the gas-phase EI fragmentation pathway CuHF + e⁻ → CuH + F⁺ + 2e⁻ was studied in CCSD(T)//ωB97X-D3(BJ) (remark: not checked against measurements), where its thermochemical threshold at 0 K equals 20.65 eV. the gas-phase dissociative electron attachment e⁻ + SiH3(dmp) → SiH3⁻ + dmp (dmp: 3-dimethylaminopropyl) was studied in r2SCAN-D4//ωB97X-D3(BJ) (remark: not checked against measurements), where its thermochemical threshold at 0 K equals 2.04 eV. Within r2SCAN-D4//ωB97X-D3(BJ), the gas-phase ion-pair dissociation e⁻ + WH2Cl3 → WH2Cl2⁺ + Cl⁻ + e⁻ (remark: not checked against measurements; a structure keeps a stray imaginary mode) is found to have a thermochemical threshold at 0 K of 8.23 eV. Within B2GP-PLYP-D3(BJ)//ωB97X-D3(BJ), the gas-phase dissociative electron attachment e⁻ + c-C3H6 → C3H5 (SMILES [CH]1CC1) + H⁻ (parent molecule: cyclopropane) (remark: not checked against measurements) is found to have a thermochemical threshold at 0 K of 4.02 eV. the gas-phase EI fragmentation pathway CoCl(CO) + e⁻ → Co(CO) + Cl⁺ + 2e⁻ was studied in CCSD(T)//ωB97X-D3(BJ) (remark: not checked against measurements), where its thermochemical threshold at 0 K equals 17.55 eV. the gas-phase dissociative electron attachment e⁻ + YH(OEt)2 → Y(OEt)2⁻ + H was studied in B2GP-PLYP-D3(BJ)//ωB97X-D3(BJ) (remark: not checked against measurements), where its thermochemical threshold at 0 K equals 2.04 eV. dissociative electron attachment to gas-phase GeHBr yielding GeBr⁻ + H was studied in B2GP-PLYP-D3(BJ)//ωB97X-D3(BJ) (remark: not checked against measurements), where its thermochemical threshold at 0 K equals 1.36 eV. dissociative electron attachment to gas-phase HfHF2 yielding HfHF⁻ + F was studied in ωB97M-V//ωB97X-D3(BJ) (remark: not checked against measurements), where its thermochemical threshold at 0 K equals 6.30 eV. Within ωB97M-V//ωB97X-D3(BJ), the reaction PCl2(SH)(g) + e⁻ → PCl2(g) + SH⁺(g) + 2e⁻ (remark: not checked against measurements) is found to have a thermochemical threshold at 0 K of 13.05 eV. the gas-phase dissociative electron attachment e⁻ + NbMe2 → NbMe⁻ + CH3 was studied in B2GP-PLYP-D3(BJ)//ωB97X-D3(BJ) (remark: not checked against measurements; a ground state's spin is unsure; spin-contaminated), where its thermochemical threshold at 0 K equals 2.23 eV. the gas-phase ion-pair formation e⁻ + WOCl4(SMe2) → WOCl3(SMe2)⁺ + Cl⁻ + e⁻ was studied in r2SCAN-D4//ωB97X-D3(BJ) (remark: not checked against measurements), where its thermochemical threshold at 0 K equals 6.42 eV. the gas-phase dissociative electron attachment e⁻ + TiCl2(NH2)2 → TiCl2(NH2)⁻ + NH2 was studied in B2GP-PLYP-D3(BJ)//ωB97X-D3(BJ) (remark: not checked against measurements), where its thermochemical threshold at 0 K equals 2.36 eV. the gas-phase dissociative electron attachment e⁻ + GeMe3I → GeMe3⁻ + I was studied in B2GP-PLYP-D3(BJ)//ωB97X-D3(BJ) (remark: not checked against measurements), where its thermochemical threshold at 0 K equals 2.06 eV. Within ωB97M-V//ωB97X-D3(BJ), the gas-phase ion-pair formation e⁻ + GaMe(O2CH) → GaMe⁺ + O2CH⁻ + e⁻ (remark: not checked against measurements) is found to have a thermochemical threshold at 0 K of 7.46 eV. the gas-phase dissociative electron attachment e⁻ + SiH2MeCl → SiH2Me + Cl⁻ was studied in r2SCAN-D4//ωB97X-D3(BJ) (remark: not checked against measurements), where its thermochemical threshold at 0 K equals 1.12 eV. Within PBE0-D3(BJ)//ωB97X-D3(BJ), the gas-phase dissociative ionization e⁻ + BH3(NHMe2) → BH2(NHMe2) + H⁺ + 2 e⁻ (remark: not checked against measurements) is found to have a thermochemical threshold at 0 K of 17.78 eV. Within r2SCAN-D4//ωB97X-D3(BJ), the gas-phase dissociative ionization e⁻ + AlCl(NHtBu) → AlCl⁺ + NHtBu + 2 e⁻ (remark: not checked against measurements) is found to have a thermochemical threshold at 0 K of 11.35 eV. the gas-phase dissociative electron attachment e⁻ + BBr3(OMe2) → BBr2(OMe2) + Br⁻ was studied in ωB97M-V//ωB97X-D3(BJ) (remark: not checked against measurements), where its thermochemical threshold at 0 K equals 0.88 eV. the gas-phase dissociative electron attachment e⁻ + VCl3I → VCl3 + I⁻ was studied in CCSD(T)//ωB97X-D3(BJ) (remark: not checked against measurements; some of this molecule's thresholds have a large triples correction), where its thermochemical threshold at 0 K equals -1.08 eV. O-atom loss on electron ionization of gaseous CO(OH)2 (products: C(OH)2⁺ + O + 2 e⁻) (parent molecule: carbonic acid) was studied in CCSD(T)//ωB97X-D3(BJ), where its thermochemical threshold at 0 K equals 15.73 eV. Within PBE0-D3(BJ)//ωB97X-D3(BJ), the gas-phase DEA reaction Mo(O)H + e⁻ → MoO + H⁻ (remark: not checked against measurements) is found to have a thermochemical threshold at 0 K of 2.25 eV. Within B2GP-PLYP-D3(BJ)//ωB97X-D3(BJ), the gas-phase EI fragmentation pathway S(O)H2 + e⁻ → H2S + O⁺ + 2e⁻ (remark: not checked against measurements) is found to have a thermochemical threshold at 0 K of 16.32 eV. Within CCSD(T)//ωB97X-D3(BJ), the gas-phase dissociative electron attachment e⁻ + MeN=CH2 → CH3NCH + H⁻ (parent molecule: N-methylmethanimine) (remark: not checked against measurements) is found to have a thermochemical threshold at 0 K of 3.39 eV. Within r2SCAN-D4//ωB97X-D3(BJ), the gas-phase ion-pair formation e⁻ + TeO2(OH)2 → TeO(OH)2⁺ + O⁻ + e⁻ (remark: not checked against measurements) is found to have a thermochemical threshold at 0 K of 10.66 eV.